{"compound": "La6PtSn2", "space_group": "P-62m, No. 189", "method": "r2SCAN", "states at Fermi level with spin-orbit coupling [per eV per atom]": 0.92}
{"compound": "SrFeIrAs2", "space_group": "I-4m2", "method": "r2SCAN", "states at Fermi level with spin-orbit coupling [per eV per atom]": 0.62}